Calculated properties

GGA-PBE predicts that LaYAl2O6 [Imm2] has a polycrystalline shear modulus in the Voigt-Reuss-Hill approximation of 103.2 GPa and an aggregate Young's modulus Y (VRH) of 260.6 GPa.

GFN1-xTB (tight binding) gives tetragonal ordered In0.5Al0.5P [P-4m2] (-1% isotropic strain within the (001) plane) an E_strained − E_unstrained of 1.306 meV/atom and a direction-averaged in-plane stress σip (positive for tension) of -0.883 GPa.

PET-OMAD-S (machine-learned potential) predicts that orthorhombic ordered VSi1.5Ge0.5 [Amm2] has an atomic volume of 12.9 Å3/atom.

GGA-PBE predicts that rhombohedral ordered K0.5Li0.5TaO3 [R32] (remark: doubtful: it includes the strain energy of another functional's geometry) has a ΔHf of -2.71 eV/atom.